Simulation summary

We ran DFT (PBEsol) on boundary diffusion of Cl in fcc Ir along the Σ11 (113)[1-10] symmetric tilt boundary (remark: the same calculation in r2SCAN missed its lab check) and found that its Arrhenius activation energy for diffusion along [1-10], including any point-defect formation term is 2.62 eV, its Arrhenius activation energy for diffusion along [33-2], including any point-defect formation term is 3.64 eV, its minimum activation energy over directions, referenced to bulk diffusion is -0.85 eV and its effective boundary activation energy with segregation, Qgb + E_seg, minus the bulk activation energy (lowest-Q direction) is -1.98 eV. When S diffusion along the coincidence interface of Cu(111) with N-terminated wurtzite AlN(000-1) (lattices matched 13:9 by surface cells, in-plane rotation 13.9°, AlN lattice strained to fit by -2.2% and -2.2%) is calculated with DFT (r2SCAN) (remark: this method missed its lab check; an idealized interface; the cell's two interfaces act on each other across the thin layer), the Arrhenius activation energy for diffusion along [-101], including any point-defect formation term is 0.57 eV, the Arrhenius activation energy for diffusion along [1-21], including any point-defect formation term is 0.57 eV, the minimum activation energy over directions, referenced to bulk diffusion is -0.91 eV and the effective boundary activation energy with segregation, Qgb + E_seg, minus the bulk activation energy (lowest-Q direction) is -1.59 eV. We ran DFT (r2SCAN) on Cu diffusion along the (10-11)[1-210] symmetric tilt grain boundary in hcp Ru (remark: this method missed its lab check) and found that its Arrhenius activation energy for diffusion along [1-210], including any point-defect formation term is 3.85 eV, its Arrhenius activation energy for diffusion along [10-1-2], including any point-defect formation term is 4.50 eV, its minimum activation energy over directions, referenced to bulk diffusion is -0.89 eV and its effective boundary activation energy with segregation, Qgb + E_seg, minus the bulk activation energy (lowest-Q direction) is -1.43 eV. We ran RPBE on Co diffusion along the Σ5 (001) twist grain boundary in fcc Cu (remark: the same calculation in r2SCAN missed its lab check) and found that its Arrhenius activation energy for diffusion along [310], including any point-defect formation term is 0.73 eV, its Arrhenius activation energy for diffusion along [-130], including any point-defect formation term is 0.73 eV, its minimum activation energy over directions, referenced to bulk diffusion is -1.11 eV and its effective boundary activation energy with segregation, Qgb + E_seg, minus the bulk activation energy (lowest-Q direction) is -1.05 eV. When Mn diffusion along the coincidence-site-lattice interface between Rh(111) and Al-terminated α-Al₂O₃(0001) (lattices matched 3:1 by surface cells, in-plane rotation 30°, Al₂O₃ lattice strained to fit by -2.2% and -2.2%) is calculated with RPBE (remark: the same calculation in r2SCAN missed its lab check; an idealized interface; the cell's two interfaces act on each other across the thin layer), the Arrhenius activation energy for diffusion along [-101], including any point-defect formation term is 2.37 eV, the Arrhenius activation energy for diffusion along [1-21], including any point-defect formation term is 2.37 eV, the minimum activation energy over directions, referenced to bulk diffusion is -0.97 eV and the effective boundary activation energy with segregation, Qgb + E_seg, minus the bulk activation energy (lowest-Q direction) is -1.17 eV. When Ag self-diffusion in bulk fcc Ag is calculated with DFT (r2SCAN) (remark: this method missed its lab check), the activation energy of diffusion, Ea, with any defect formation energy included is 1.45 eV. When P diffusion in bulk Rh is calculated with DFT (r2SCAN) (remark: this method missed its lab check), the activation energy of diffusion, Ea, with any defect formation energy included is 2.08 eV. When H diffusion in bulk Mo is calculated with RPBE+D4 (remark: the same calculation in r2SCAN missed its lab check), the activation energy of diffusion, Ea, with any defect formation energy included is 0.15 eV. We ran DFT (r2SCAN) on B interface diffusion at the Rh(111) ∥ α-quartz SiO₂(0001) CSL interface (O-terminated) (lattices matched 13:4 by surface cells, in-plane rotation 13.9°, SiO₂ lattice strained to fit by -1.5% and -1.5%) (remark: this method missed its lab check; an idealized interface; metastable, as the host can rebuild around the defect; a path might leave an antisite behind; some host atoms leave their sites in the lowest form) and found that its Arrhenius activation energy for diffusion along [-101], including any point-defect formation term is 1.95 eV, its Arrhenius activation energy for diffusion along [1-21], including any point-defect formation term is 1.95 eV, its minimum activation energy over directions, referenced to bulk diffusion is -0.21 eV and its effective boundary activation energy with segregation, Qgb + E_seg, minus the bulk activation energy (lowest-Q direction) is -2.95 eV. We ran DFT (PBEsol) on Cl migration along the coincidence-lattice interface of Rh(111) with Si-terminated 3C-SiC(111) (lattices matched 4:3 by surface cells, in-plane rotation 30°, SiC lattice strained to fit by 0.7% and 0.7%) (remark: the same calculation in r2SCAN missed its lab check; an idealized interface) and found that its Arrhenius activation energy for diffusion along [-101], including any point-defect formation term is 2.61 eV and its Arrhenius activation energy for diffusion along [1-21], including any point-defect formation term is 2.61 eV. When interfacial diffusion of Au along the Ti-terminated Cu(111)–TiN(111) coincidence boundary (lattices matched 4:3 by surface cells, in-plane rotation 30°, TiN lattice strained to fit by -2.4% and -2.4%) is calculated with DFT (PBEsol) (remark: the same calculation in r2SCAN missed its lab check; an idealized interface), the Arrhenius activation energy for diffusion along [-101], including any point-defect formation term is 1.56 eV and the Arrhenius activation energy for diffusion along [1-21], including any point-defect formation term is 1.56 eV. When C diffusion along the coincidence interface of Mo(110) with Ru(0001) (matched at 15:16 surface cells, rotated by 24.7°, Ru strained by 3% and 0.9%) is calculated with RPBE (remark: the same calculation in r2SCAN missed its lab check; an idealized interface), the Arrhenius activation energy for diffusion along [-111], including any point-defect formation term is 1.60 eV, the Arrhenius activation energy for diffusion along [1-12], including any point-defect formation term is 1.60 eV, the minimum activation energy over directions, referenced to bulk diffusion is 0.36 eV and the effective boundary activation energy with segregation, Qgb + E_seg, minus the bulk activation energy (lowest-Q direction) is -0.71 eV. When C diffusion along the coincidence interface of Mo(110) with Si-terminated 3C-SiC(111) (lattices matched 6:5 by surface cells, in-plane rotation 19.5°, SiC lattice strained to fit by 2.3% and 0.2%) is calculated with DFT (r2SCAN) (remark: this method missed its lab check; an idealized interface), the Arrhenius activation energy for diffusion along [-111], including any point-defect formation term is 1.21 eV, the Arrhenius activation energy for diffusion along [1-12], including any point-defect formation term is 1.71 eV, the minimum activation energy over directions, referenced to bulk diffusion is -0.11 eV and the effective boundary activation energy with segregation, Qgb + E_seg, minus the bulk activation energy (lowest-Q direction) is -1.66 eV. When C diffusion along the coincidence-site-lattice interface between Cu(111) and β-Si₃N₄(0001) (lattices matched 9:1 by surface cells, in-plane rotation 0°, Si₃N₄ lattice strained to fit by -0.3% and -0.3%) is calculated with RPBE (remark: the same calculation in r2SCAN missed its lab check; an idealized interface), the Arrhenius activation energy for diffusion along [-101], including any point-defect formation term is 1.52 eV, the Arrhenius activation energy for diffusion along [1-21], including any point-defect formation term is 1.52 eV, the minimum activation energy over directions, referenced to bulk diffusion is 0.46 eV and the effective boundary activation energy with segregation, Qgb + E_seg, minus the bulk activation energy (lowest-Q direction) is -0.53 eV. We ran DFT (r2SCAN) on W diffusion along the coincidence interface of Ru(0001) with Al-terminated α-Al2O3(0001) (matched at 3:1 surface cells, rotated by 30°, Al2O3 strained by -1.6% and -1.6%) (remark: this method missed its lab check; an idealized interface; not relaxed in its magnetic state; the cell's two interfaces act on each other across the thin layer) and found that its Arrhenius activation energy for diffusion along [2-1-10], including any point-defect formation term is 3.30 eV and its Arrhenius activation energy for diffusion along [01-10], including any point-defect formation term is 3.30 eV. When interfacial diffusion of S along the N-terminated Rh(111)–TiN(111) coincidence boundary (lattices matched 16:13 by surface cells, in-plane rotation 13.9°, TiN lattice strained to fit by -0.4% and -0.4%) is calculated with DFT (PBEsol) (remark: the same calculation in r2SCAN missed its lab check; an idealized interface), the Arrhenius activation energy for diffusion along [-101], including any point-defect formation term is 1.50 eV, the Arrhenius activation energy for diffusion along [1-21], including any point-defect formation term is 1.50 eV, the minimum activation energy over directions, referenced to bulk diffusion is -1.00 eV and the effective boundary activation energy with segregation, Qgb + E_seg, minus the bulk activation energy (lowest-Q direction) is -2.02 eV.